hexagonal tantalum niobium aluminum boride (TaNb₂AlB₈) (#191), substitutional C impurity at the B site (site 2 of 2), 1 in 32 by hybrid DFT (HSE06) => substitution energy 2.05 eV
orthorhombic WPd₃ intermetallic (#59), (100) facet, 9.0 Å film by DFT-PBEsol => surface energy 2.18 J m-2
Hf5In3, (110) film, about 11 Å thick ({100} on the underlying cubic axes) by hybrid DFT (HSE06) => E_vac − EF 3.97 eV
monoclinic calcium rhodium antimonide (Ca₂Rh₂Sb) (#15), (100) facet, 4.8 Å film by MACE-MPA-0 (machine-learned potential) => surface energy 0.91 J m-2
triclinic ordered ReS₀.₅Te₁.₅ (#2), 2D sheet, 2 layers by r²SCAN+D3(BJ) => direction-averaged hole mass mh (harmonic mean) 2.257 m_e
monoclinic Sr₂MnZnO₂S₂ (#8), neutral missing Zn atom, 32-atom cell by r²SCAN+rVV10 => total spin magnetic moment of the cell 0.000 μB, highest spin moment of any atom 3.834 μB
Cd5Zn3SSe7 (R3m), neutral Se vacancy (site 2 of 7), 48-atom cell, from the pure elements by DFT (r2SCAN) => defect formation enthalpy ΔHf 2.77 eV
rhombohedral ordered Fe₂Se₁.₅S₁.₅ (#155) by DFT (r2SCAN) (remark: doubtful) => volume per atom 17.0 A^3/atom
Ga3Al2P5 (Imm2), (100) surface, 7.7 Å film by HISS => ionization potential (IP) 6.34 eV
CoNi₂Al₂ intermetallic, (101̄1)-oriented slab, about 9 Å thick (on the ordered crystal's own axes), with Cu for the outermost Al by hybrid DFT (HSE06) => magnetization M 0.51 μB per atom
BaFe2Si2 (I4/mmm), (101) surface, 11.4 Å film by LDA (VWN) => theoretical bandgap energy 0.00 eV
tetragonal MgAg₂GeO₄ (#82), (100) facet, 7.5 Å film by DFT (LDA) (remark: doubtful: it includes the strain energy of another functional's geometry) => surface energy 1.17 J m-2
triclinic ordered BaSe₁.₅S₀.₅ (#1) by DFT-PBEsol => speed of sound (longitudinal, polycrystalline) 3.332 km/s, polycrystalline shear wave velocity 1.634 km/s, Debye temperature from elastic constants 173.8 K
orthorhombic Pd₅Ni₄ intermetallic (#71), (001) facet, 10.8 Å film by PET-OMat-S (machine-learned potential) => surface energy 2.01 J m-2
Li2PdI6, Na substituting for Li in a sheet, 1 in 8 by DFT-PBEsol => ionization potential (IP) 6.08 eV
rhombohedral HNiOCl (#160) by DFT-PBEsol => a-axis length 3.246 Å, c-axis lattice parameter 16.52 Å, crystal density 3.671 g cm⁻³, average nearest-neighbor distance 1.568 Å, shortest nearest-neighbor distance 0.984 Å; vs observed: HNiOCl (C19 type, hexagonal 6-layer cell, R-3m): density 3.55 g/cm³ (X-ray density)
hexagonal Mg₆Y₂Zr intermetallic (#191) by PET-OMat-S (machine-learned potential) => elastic stiffness coefficient c44 21.53 GPa, Hill-averaged Poisson ratio 0.237, speed of sound (longitudinal, polycrystalline) 5.073 km/s, polycrystalline shear wave velocity 2.980 km/s, Debye temperature from elastic constants 337.3 K
orthorhombic yttrium copper manganese telluride (YCuMnTe₃) (#63) by PBEsol+DMFT => highest long-lived on-site d-electron moment in the paramagnetic (PM) phase 4.179 μB, instantaneous d-shell moment (maximum over sites) 4.238 μB
tetragonal ordered Sr₀.₅Ca₀.₅MoO₄ (#119), neutral interstitial Sr, 36-atom cell by PBE0 => theoretical largest Eg near the Fermi energy 3.010 eV, theoretical occupied-unoccupied gap 2.497 eV, total spin magnetic moment of the cell 0.000 μB, highest spin moment of any atom 0.503 μB
hexagonal Ba₃Al₅ intermetallic (#194), substitutional Ga impurity at the Al site (3-fold site), 1 in 20 by DFT-PBEsol => density of states within about 0.4 eV of the Fermi energy 0.495 states/eV per atom
Sr2Pt3AuGa4 (C222), Al substituting for Ga (site 1 of 3), 1 in 12 by hybrid DFT (HSE06) => density of states within about 0.4 eV of the Fermi energy 0.384 states/eV per atom
rhombohedral RuPt₂Al₄ intermetallic (#166), (101̄1) facet, 10.8 Å film by DFT (r2SCAN) => E_vac − EF 4.43 eV
zincblende GaN (#216), substitutional Se impurity at the Ga site, 1 in 16 by HISS => theoretical largest Eg near the Fermi energy 1.772 eV, theoretical occupied-unoccupied gap 1.772 eV, total spin magnetic moment of the cell 1 μB, highest spin moment of any atom 0.501 μB; vs observed: undoped GaN (cubic, F-43m): band gap 3.3 eV
tetragonal ordered K₀.₇₅Rb₀.₂₅LiTe (#107) by PET-OMat-S (machine-learned potential) => E_f -1.08 eV per atom
tetragonal magnesium vanadium oxide (MgV₂O₄) (#141), substitutional Nb impurity at the Mg site, 1 in 4 by DFT (r2SCAN) (remark: not the ground state) => spin polarisation in the vicinity of the Fermi level 98.57 %, total spin magnetic moment of the cell 19 μB, highest spin moment of any atom 1.893 μB
trigonal Cd₆Se₅Te (#157) by DFT (r2SCAN) => a-axis length 7.604 Å, c-axis lattice parameter 7.169 Å, crystal density 5.537 g cm⁻³, average nearest-neighbor distance 2.672 Å, shortest nearest-neighbor distance 2.649 Å
Sc₂FeCo₃ intermetallic, (101̄0)-oriented slab, about 8 Å thick (on the ordered crystal's own axes), with Zr for the outermost Sc by hybrid DFT (HSE06) => theoretical bandgap energy 0.00 eV
monoclinic HfVSi₂O₇ (#5), neutral He interstitial defect, 33-atom cell by PBEsol+U => total spin magnetic moment of the cell 9.001 μB, highest spin moment of any atom 2.707 μB
tetragonal SiS₂, substitutional Li impurity at the Si site, 1 in 8 by hybrid DFT (HSE06) (remark: doubtful) => theoretical largest Eg near the Fermi energy 1.727 eV
tetragonal Sc₃AgIn₂ intermetallic (#123), (110) facet, 4.7 Å film by r²SCAN+SOC => density of states within about 0.2 eV of the Fermi energy 1.175 states/eV per atom
tetragonal ordered Hf₀.₅Ti₀.₅Ga₂Al₃ (#121) by PET-OMAD-S (machine-learned potential) => volume per atom 17.0 A^3/atom
tetragonal gallium aluminum arsenide (GaAl₅As₆) (#115) by mBJ => E_onset (α = 10 μm⁻¹) 3.223 eV, reflectance at 589 nm 26.73 %, index of refraction n for 589 nm light 3.141, k (589 nm) 0.000, index of refraction n for 193 nm light 1.362, k (193 nm) 2.749